First-principles data

1. In2SnS (I-42d), (211) surface: r²SCAN+rVV10 surface energy 0.60 J/m2
2. La4AsTe3 (Cmmm), (010) surface: r²SCAN surface energy 0.52 J/m2
3. Zr2Ag intermetallic (I4/mmm), (103) slab: r²SCAN+rVV10 surface energy 1.84 J/m2
4. iron cobalt silicide FeCoSi (Pnma), (001) slab: r²SCAN surface energy 1.89 J/m2
5. Sr5Tl3 intermetallic (I4/mcm), (001) slab: PBEsol surface energy 0.46 J/m2
6. BeGa2SiN4 (I-42m), (112) surface: r²SCAN (remark: may be polar) surface energy 2.81 J/m2
7. cesium lead telluride Cs2Pb2Te3 (C2/c), (100) slab: r²SCAN+rVV10 (remark: perhaps lowered by a distortion) surface energy 0.28 J/m2
8. DyRhO3 (Pnma), (301) surface: r²SCAN (remark: may be polar) surface energy 1.98 J/m2
9. Ca2CrNbO6 (P21/c), (001) surface: PBEsol surface energy 1.33 J/m2
10. SrAu2Zn9 (I41/amd), (210) surface: r²SCAN surface energy 0.95 J/m2
11. Ti2Sn intermetallic (P-62m), (11-21) slab: r²SCAN surface energy 1.34 J/m2
12. rubidium mercury manganese fluoride Rb16Hg7MnF32 (P4/mmm), (100) slab: r²SCAN surface energy 0.25 J/m2
13. lanthanum scandium nickel phosphide LaScNiP2 (P-3m1), (10-14) slab, NM calculation: r²SCAN surface energy 1.29 J/m2
14. La2MgAl7 (P-4m2), (111) surface: r²SCAN+rVV10 surface energy 1.08 J/m2
15. chromium gallium carbide Cr2GaC (P63/mmc), (0001) slab: r²SCAN surface energy 2.07 J/m2
16. Sc3Rh4Zn (R-3m), (0001) surface: r²SCAN surface energy 2.02 J/m2
17. Fe2 Mg2 O24 P6 Ti1 Zr1 (11-26) (R3): r²SCAN+U (remark: perhaps lowered by a distortion) surface energy 0.83 J/m2
18. ScRh4In3 intermetallic (Im-3m), (110) slab: r²SCAN surface energy 1.41 J/m2
19. zirconium tantalum nitride ZrTaN2 (P4/mmm), (110) slab: r²SCAN surface energy 1.35 J/m2
20. zirconium ruthenium antimonide ZrRuSb (F-43m), (110) slab: PBEsol surface energy 1.55 J/m2
21. silver bismuth sulfide AgBiS2 (Pnma), (015) slab: r²SCAN+rVV10 surface energy 0.46 J/m2
22. Pd8Ga2Te (Imma), (031) surface: r²SCAN surface energy 1.15 J/m2
23. Ca6Pd5 intermetallic (Immm), (011) slab: r²SCAN surface energy 0.78 J/m2
24. Gd3Ni6Ga2 (Im-3m), (211) surface: r²SCAN surface energy 1.60 J/m2
25. MgZr8 (Cmcm), (041) surface: r²SCAN surface energy 1.71 J/m2
26. Al31 Lu1 P16 Sb16 (30-1) (C2): r²SCAN surface energy 0.78 J/m2
27. magnesium cadmium sulfide MgCd3S4 (P-43m), (331) slab: r²SCAN+rVV10 surface energy 0.78 J/m2
28. lanthanum gold nitride La6Au2N (P21/c), (10-3) slab: r²SCAN surface energy 0.81 J/m2
29. CuNiSbS3 (P212121), (101) surface, no spin: r²SCAN surface energy 0.43 J/m2
30. barium nickel oxide BaNiO2 (Cmcm), (110) slab, NM calculation: r²SCAN+U surface energy 0.76 J/m2
31. CoPt7 intermetallic (Fm-3m), (331) slab: r²SCAN surface energy 1.99 J/m2
32. Cu2ZrTe3 (C2/m), (10-1) surface: PBEsol surface energy 0.32 J/m2